DFT results

Within rev-vdW-DF2, substitutional Ru at the W site 5.1 Å below the Si-terminated (112) surface of tetragonal WSi2 is found to have a height of Ru above the clean surface's top atoms of -5.11 Å, a displacement of Ru from the lattice site of 0.01 Å, a distance from Ru to the nearest Si of 2.62 Å, a distance from Ru to the nearest W of 3.17 Å, a Bader charge of Ru of -0.61 e and a largest displacement of a host atom of 0.12 Å.
Within rev-vdW-DF2, Ru in place of one Rh atom 4.5 Å below the stepped Rh(211) surface is found to have a height of Ru above the clean surface's top atoms of -4.54 Å, a displacement of Ru from the lattice site of 0.01 Å, a distance from Ru to the nearest Rh of 2.66 Å, a Bader charge of Ru of 0.21 e and a largest displacement of a host atom of 0.02 Å.
the Ru_Cu defect 2.1 Å below the Cu(111) surface was studied in rev-vdW-DF2, where its height of Ru above the clean surface's top atoms equals -2.02 Å, its displacement of Ru from the lattice site equals 0.04 Å, its distance from Ru to the nearest Cu equals 2.54 Å, its Bader charge of Ru equals -0.20 e and its largest displacement of a host atom equals 0.04 Å.
Within rev-vdW-DF2, Ru in place of one Mo atom 4.6 Å below the Si-terminated hexagonal MoSi2(10-11) surface is found to have a height of Ru above the clean surface's top atoms of -4.61 Å, a displacement of Ru from the lattice site of 0.07 Å, a distance from Ru to the nearest Si of 2.54 Å, a Bader charge of Ru of -0.63 e and a largest displacement of a host atom of 0.08 Å.
Within rev-vdW-DF2, the Ru_Mo defect 2.5 Å below the Mo(111) surface is found to have a height of Ru above the clean surface's top atoms of -2.48 Å, a displacement of Ru from the lattice site of 0.03 Å, a distance from Ru to the nearest Mo of 2.43 Å, a Bader charge of Ru of -0.65 e and a largest displacement of a host atom of 0.05 Å.
substitutional Ru on one Si site 4.4 Å below the Si-terminated C54-TiSi2(111) surface (axes chosen so that a < b < c) was studied in rev-vdW-DF2 (remark: the clean surface is partly reconstructed), where its height of Ru above the clean surface's top atoms equals -3.99 Å, its displacement of Ru from the lattice site equals 0.51 Å, its distance from Ru to the nearest Si equals 2.42 Å, its distance from Ru to the nearest Ti equals 2.55 Å, its Bader charge of Ru equals -0.98 e and its largest displacement of a host atom equals 0.24 Å.